DFT results

According to PW91, VTaO4 [Cmmm] (at 10 GPa) has a magnetic moment of 0.33 μB per atom. At the PET-OMAD-S (machine-learned potential) level, SiGe5N8 [Pm] (-0.75% uniaxial strain along [001]) shows a volume of 12.0 Å³ per atom. At the LAK level, MnP-type iron monophosphide [Pnma] shows a maximum site-projected spin moment of 1.501 μ_B. In experiments on it, the ordered moment is 0.41 μB (MnP type, for Fe, double helix). According to HSE06, the lead cadmium sulfide PbCdS2 [P3m1] has a calculated energy band gap of 1.91 eV.